DFT results

Crystal & Symmetry & Theory & Remark & Alloy formation enthalpy from the Pmm2 parent compounds Mg2Hg2SeTe3 and Mg2Zn2SeTe3 [meV per atom] \\
\hline
Mg4Zn3HgSe2Te6 & Cm & PBEsol+D3(BJ) & doubtful: it includes the strain energy of another functional's geometry & 0.115 \\